Calculated properties

We ran B2GP-PLYP-D3(BJ)//ωB97X-D3(BJ) on H⁺ fragment ion production via e⁻ + SiH(CF3) → Si(CF3) + H⁺ + 2e⁻ in the gas phase (remark: not checked against measurements) and found that its minimum energy thermochemically required for the reaction at 0 K is 16.75 eV. When Al_Os–V_Os defect complex in Os2Al3 [I4/mmm] is calculated with GGA-PBEsol (remark: the same calculation in r2SCAN missed its lab check on diffusion in compounds; a lower path may exist; uses lower magnetic states in which it wasn't relaxed), the migration energy along the c axis is 2.83 eV and the activation energy for diffusion along c (formation + migration), stoichiometric crystal at 300 °C is 5.73 eV. We ran HSE06 (relaxed in HSE06) on the F_O defect in a-In-Zn-O (In/Zn = 2/1) (O site, pre-defect bonds 1.96/2.04 Å to Zn and 2.13/2.20 Å to In, EF = EC, vs. ½F2 and ½O2) (remark: a learned potential made the glass; not checked against measurements; one site in one model) and found that its E^f (q = +1) is -1.20 eV. We ran BEEF-vdW on rescaled rev-vdW-DF2 geometries on Ir substituting for one Si atom at a depth of 0.6 Å in Si-terminated C54 TiSi2(111) (cell edges a₀ < b₀ < c₀, Ir sits off the site in the optimized structure) (remark: the same calculation in rev-vdW-DF2 missed its lab check on pure metals; the clean surface is partly reconstructed; metastable, as a structure with a displaced host atom lies lower) and found that its substitutional formation energy E_form (Ir supplied by solid iridium, Si removed to solid silicon) is 0.52 eV and its segregation energy relative to the equivalent site 4.4 Å below the surface (negative if this site is favored) is -0.06 eV. We ran ωB97M-V//ωB97X-D3(BJ) on the gas-phase dissociation GeBrI3⁻ → GeBrI2⁻ + I (remark: not checked against measurements) and found that its dissociation energy (T = 0 K) is 1.00 eV. We ran HSE on a C–vacancy defect pair (CO–VO) in ferroelectric orthorhombic hafnia (charge-state-specific ground-state geometry) (remark: its two charges lie on unlike sites or axes; not checked against measurements) and found that its ε(-2/-4) − E_VBM at ΔV/V = -1.5% (hydrostatic) is 5.658 eV, its ε(-2/-4) − E_VBM at ΔV/V = +1.5% (hydrostatic) is 5.552 eV, its CTL (-2/-4) referenced to the valence band edge, -2% in-plane biaxial strain on (001) is 5.542 eV, its CTL (-2/-4) referenced to the valence band edge, +2% in-plane biaxial strain on (001) is 5.600 eV, its (-2/-4) charge transition level above the VBM at -1% strain under uniaxial stress along [100] is 5.553 eV and its (-2/-4) charge transition level above the VBM at +1% strain under uniaxial stress along [100] is 5.646 eV. We ran r2SCAN+rVV10//rev-vdW-DF2 on the C(CH2CH3)CH2CH2CHCHCH ring adsorbed on Ru(0001) (remark: the same calculation in rev-vdW-DF2 missed its lab check) and found that its adsorption energy E_ads (negative = bound) is -2.98 eV and its E_f (vs. CH4(g), H2(g)) is 5.65 eV. We ran r2SCAN with semicore states on a Ga atom (bonded to 4 O at 1.81 to 1.93 Å) in amorphous In-Ga-Zn oxide (In:Ga:Zn = 1:1:2) (defect-free, quenched sample 3) (remark: such values missed their lab check; a learned potential made the glass) and found that its ⁷¹Ga NMR quadrupolar coupling parameter C_Q is 21.6 MHz. When an O atom (bonded to 3 Ga; 3.52 Å from the defect) at interstitial H (charge -1; as a hydroxyl; nearest metals Ga at 2.3 Å, Ga at 2.5 Å, Ga at 2.6 Å, Ga at 2.9 Å and Ga at 3.2 Å) in amorphous form of Ga2O3 is calculated with HSE06 on r2SCAN geometries (remark: such values missed their lab check; a learned potential made the glass; metals trap two of the electrons, and in HSE06 such forms are almost never as stable as charge +1; includes a lasting rearrangement of the glass), the ¹⁷O quadrupole coupling constant (C_Q) is 5.82 MHz. When aqueous [Ga(C4H5O6)(H2O)5]²⁺ (octahedral, singlet, ligand bound by 1 carboxyl O, protonated at alcohol O ×2 and carboxyl O; ligand, in any protonation state: L-tartrate) is calculated with B3LYP-D4/C-PCM with no outer waters, the bond distance d(O–H) for the H with the most positive atomic charge is 0.974 Å, the E_ZPE is 608.4 kJ/mol and the ligancy of Ga is 6. When the Ti–Ga pair (neutral atoms, isolated) (most stable electronic state found, E = 0 for the dissociated atoms) is calculated with scalar-relativistic r2SCAN (remark: not checked against measurements; r2SCAN's free Ti atom has a configuration that isn't the lowest in CCSD(T)), the potential energy of interaction with the atoms 1.5 Å apart is 10.94 eV, the potential energy of interaction with the atoms 1.6 Å apart is 6.997 eV, the potential energy of interaction with the atoms 1.8 Å apart is 2.288 eV, the potential energy of interaction with the atoms 2 Å apart is -0.204 eV and the potential energy of interaction with the atoms 2.2 Å apart is -1.301 eV. When the CHCHC* → CHC* + CH* step on the Si-terminated IrSi(011) surface, indexed with b < a < c is calculated with RPBE//rev-vdW-DF2 (remark: not checked against measurements), the reaction energy relative to isolated adsorbed species, without coadsorbate interactions is 1.42 eV. When the etch step *GaCl + Cl2(g) → *GaCl-Cl + Cl (on 1 N) (Cl2 splitting its Cl-Cl bond; once the site has reacted with 1 Cl2) on clean GaN(10-10) (0.99 nm² surface cell) is calculated with r2SCAN+rVV10 (remark: the saddle covers only a later part of the step), the ΔZPE‡ (relative to the start of the reaction path) is -0.01 eV and the zero-point correction to the apparent activation barrier, measured from the separated reactants is 0.02 eV. When interstitial O in amorphous In-Ga-Zn oxide (In:Ga:Zn = 2:3:1) (at a site where it rests at charge 0 as a peroxide ion, with O bonded to In at 2.12 Å, In at 2.19 Å, and O bonded to Ga at 2.00 Å, Ga at 2.03 Å, Fermi level at the conduction band minimum, against ½O2) is calculated with HSE (remark: a learned potential made the glass; not checked against measurements, and a related check on crystals missed; a single hole may be bound too weakly; one site in one model), the E^f (q = -1) is 0.22 eV. We ran GGA-PBEsol on tetragonal Hf0.5Zr0.5O2 in P42/nmc with Y at 3.12% and Gd at 3.12% of the cation sites and O vacancies at 1.56% of the O sites for charge neutrality (zero external stress, random alloy modelled by one Hf15Zr15YGdO63 SQS) (remark: not checked against measurements) and found that its short lattice constant of the pseudocubic cell is 5.075 Å, its median of the three pseudocubic lattice parameters is 5.085 Å and its longest pseudocubic lattice constant is 5.154 Å. We ran GGA-PBEsol on Al at a Ru site of the [-111] Σ7 (321) symmetric tilt grain boundary in RuAl with the CsCl structure (Γ = 1/1.00 nm⁻² (antisite atoms)) (remark: not checked against measurements) and found that its ΔW_sep per antisite atom (Rice-Wang, negative for embrittlement), antisite atom in its lowest-energy site on either fracture surface is -1.33 eV. We ran PBE0-D3(BJ)/SMD//B3LYP-D4 with 12 explicit outer waters on Zr(H3SiO4)(OH)3(H2O)2 + H4SiO4 = Zr(H3SiO4)2(OH)2(H2O)3 (aqueous) (ligand, in any protonation state: silicate) (remark: not checked against measurements, and ωB97M-V/SMD's mean absolute error on binding constants is 1.8 log units) and found that its logarithmic equilibrium constant log K at 25 °C is -1.6. We ran transition-state theory on ωB97M-V//r2SCAN+rVV10 on the reaction [C4H10O3P]* + Mo(CO)6 → [C4H10O3P]Mo(CO)5* + CO at a full inhibitor layer of butylphosphonic acid (bound by BuPO3H2 + OH* → PC4H10O3* + H2O; 5.4 per nm²), less one molecule per cell, on a-Al2O3 (7.2 OH/nm²) (in-plane cell area 1.11 nm², pressure of the gas 10 Pa) (remark: not checked against measurements; no saddle was found; one patch of a glass that a learned potential made; the products lie above the transition state; the reference layer relaxed to a lower form; the slab has a lower form; with estimated vibrations) and found that its log10 of the reaction probability per impingement at T = 250 °C is -14.7. We ran r2SCAN+rVV10 on LaAlO3 perovskite (R-3c film in (110) orientation, strained 0% along both in-plane directions) (remark: not checked against measurements; its symmetry isn't settled) and found that its O-projected weight of the valence band edge is 0.96, its La contribution to the conduction band minimum is 0.88 and its O contribution to the conduction band minimum is 0.12. We ran r²SCAN on an O–O defect pair (O_i–O_i) in α-quartz silicon dioxide (C1-symmetric defect with net charge 0) and found that its d(O–O) at the defect is 1.206 Å and its total spin magnetic moment is 2 Bohr magnetons. When a coherent epitaxial Au film on V(100) (film thickness 1 ML) is calculated with r2SCAN+rVV10 (remark: the slab's magnetism may be an artefact), the electronic work function (EWF) is 4.74 eV, the shortest bond from the contact layer to a substrate V atom is 2.71 Å, the atoms-in-molecules (AIM) charge per atom of the first layer is -0.61 e, the abs(ms) per atom in the topmost layer, Hirshfeld partitioning is 0.10 Bohr magnetons and the top-layer d-band centroid relative to the Fermi energy is -4.40 eV. When the P–Sb pair (neutral atoms, isolated) (lowest electronic state found, head-on collision, vs. center-of-mass energy) is calculated with scalar-relativistic CCSD(T) (remark: not checked against measurements; less sure, as one determinant describes the pair poorly; the basis may hold a barely bound electron too tightly), the distance of closest approach r0 at E = 3000 eV is 0.3812 Å. When one Al atom on suspended single-layer 1H-WSe2 with two vertically aligned Se vacancies, one per face (where the adatom comes to rest) is calculated with r2SCAN+rVV10, the electrons lost by Al according to Bader charge analysis is 0.97 e, the μ_Al (Hirshfeld) is 0.91 Bohr magnetons, the total magnetic moment is 3 Bohr magnetons and the nearest-neighbour Al–W distance is 2.68 Å. When the aqueous equilibrium [GeF3(OH)2]⁻ + HF ⇌ [GeF4(OH)(H2O)]⁻ is calculated with DLPNO-CCSD(T)/CBS//B3LYP-D4 plus ωB97M-V/SMD solvation with no outer waters (remark: not checked against measurements, and ωB97M-V/SMD's mean absolute error on binding constants is 8.1 log units), the logarithmic equilibrium constant log K at 25 °C is 1.2.